First-principles data

Q: What does r²SCAN+SOC give for ThCr2Si2-type As2LaPd2 (r2SCAN structure)?
A: The ballistic conductance per area (across the (001) plane) is 0.441 ×10¹⁵ S/m², the ballistic conductance per area (across the (100) plane) is 0.350 ×10¹⁵ S/m², the ballistic conductance per area (across the (110) plane) is 0.362 ×10¹⁵ S/m², the ballistic conductance per area (across the (101) plane) is 0.372 ×10¹⁵ S/m² and the ballistic conductance per area (across the (111) plane) is 0.373 ×10¹⁵ S/m².

Q: What does DD-PBE0 on HSE06 geometries give for Ta_i in diamond cubic silicon (charge +1, spin 1, about C3v symmetry, nucleus: Si with 4 Si at 2.33 to 2.36 Å, 4.82 Å from the atom with the most spin, mean of 3 alike) (remark: the ground state is unsure; sensitive to the k-mesh; the isotropic part lacks core polarization)?
A: The isotropic ²⁹Si hyperfine coupling a is -13.8 MHz and the axial ²⁹Si hyperfine coupling b (A∥ = a + 2b) is -1.66 MHz.

Task: estimate the B3LYP-D4/C-PCM result for the third transition state in the aqueous cleavage of the Si-O bond of SiH2(OH)-OSiH3 (a cluster model of hydrogen silsesquioxane) by HF with H3O⁺ (3 further explicit waters, etchant at 1 mol/L, its parts already together, associative path; at this point: H transfer).
Answer: Si-O distance (bond to the leaving group) 1.869 Å and magnitude of the imaginary frequency 293 cm-1

Task: estimate the transition-state theory on optB88-vdW//r²SCAN+rVV10 result for bis(cyclopentadienyl)ruthenium adsorbed on a full inhibitor layer of bis(dimethylamino)dimethylsilane (bound by SiMe2(NMe2)2 → SiC4H12N* + C2H6N*; 1.1 per nm²) on clean TiN(100) surface (1.78 nm² cell) (remark: not checked against measurements; its electronic state is in doubt; with estimated vibrations).
Answer: Arrhenius activation energy of molecular desorption (250 °C) 0.62 eV, log10 of the rate constant of molecular desorption in s⁻¹ (150 °C) 8.9, log10 of the rate constant of molecular desorption in s⁻¹ (250 °C) 10.3 and log10 of the rate constant of molecular desorption in s⁻¹ (350 °C) 11.3

Q: What does CCSD(T)//ωB97X-D3(BJ) give for the gas-phase ion-pair formation e⁻ + VMe2 → VMe⁺ + CH3⁻ + e⁻ (remark: not checked against measurements; a structure keeps a stray imaginary mode)?
A: The thermochemical threshold energy at 0 K is 9.23 eV.

Task: estimate the r²SCAN+rVV10 result for a free-standing (101) film of 8 cation layers cut from polar orthorhombic (Pca21) Hf0.5Zr0.5O2 (polar axis c, Hf and Zr in alternate planes, with 4 H2O taken up on each face and 1 × (H⁺ taken off on the positive face and H⁺ added on the negative face) per 37 Å² cell) (remark: the same calculation in HSE06 missed its lab check; some molecules are loosely bound and turn easily; sensitive to the arrangement of H; the k-mesh can miss a band edge).
Answer: ionisation energy (from the bulk band edge, polarization's positive face) 6.29 eV and ionisation energy (from the bulk band edge, polarization's negative face) 4.96 eV

Q: What does ωB97M-V//ωB97X-D3(BJ) give for the gas-phase dissociative electron attachment e⁻ + SiMe3(StBu) → SiMe2(StBu) + CH3⁻ (remark: not checked against measurements)?
A: The thermochemical threshold energy at 0 K is 3.85 eV.

Task: estimate the ωB97M-V/SMD//B3LYP-D4 result for the second intermediate in the aqueous cleavage of the Si-O bond of Si(OH)2-O in the ring Si(OH)2O(Si(OH)2O) (a cluster model of strained SiO2) by water (3 further explicit waters, in pure water, associative path; at this point: adduct).
Answer: Si-O Wiberg bond order (bond to the leaving group) 0.37, intrinsic atomic orbital charge on the central Si 1.89 e and intrinsic atomic orbital charge on the leaving O -0.99 e

Task: estimate the rev-vdW-DF2 result for the reaction MoCl4* + SiH3* → MoCl3* + SiH3Cl* on Si-terminated tetragonal MoSi2(112) (remark: this method puts whole depositions too far uphill).
Answer: reaction energy (each species adsorbed separately) -0.93 eV

Q: What does hybrid DFT (HSE06) give for Ni2SiZn3 (No. 227) (r2SCAN structure)?
A: The product ρλ of resistivity and mean free path (constant mean free path) is 13.0 ×10⁻¹⁶ Ω m².

Q: What does harmonic transition-state theory on optB88-vdW//rev-vdW-DF2 give for SiCl2I2_ad → SiCl2I_ad + I_ad on RhSi(011) (MnP-type, Si-terminated, axes b < a < c) (remark: the same calculation in rev-vdW-DF2 missed its lab check on barriers)?
A: The log10 of the forward rate constant in s⁻¹ (200 °C) is 11.2, the log10 of the forward rate constant in s⁻¹ (300 °C) is 11.4, the log10 of the forward rate constant in s⁻¹ (400 °C) is 11.6, the log10 of the backward rate constant in s⁻¹ (300 °C, per site at unit coverages) is -0.8 and the log10 of the reaction probability per collision from the gas (300 °C) is 0.0.

Task: estimate the r²SCAN+rVV10 result for the reaction GeH3* → GeH2* + H* (decomposition of an adsorbed fragment; the group's H moves to a surface Si atom that is three or more bonds from its site, and its Ge atom bonds to a surface Si atom that is two bonds from its site) at the two atoms of one dimer (Si-GeH3 and Si-H) on otherwise pristine Si(001)-2×1 surface except for one C atom located just underneath the site (2.36 nm² cell) (remark: other bonds change too).
Answer: H-Si distance at the transition state (a bond that the reaction forms) 2.01 Å, Ge-Si distance at the transition state (a bond that the reaction forms) 2.69 Å, Ge-H distance at the transition state (a bond that the reaction breaks) 1.99 Å and lower bound on the transition state's imaginary frequency 899 cm-1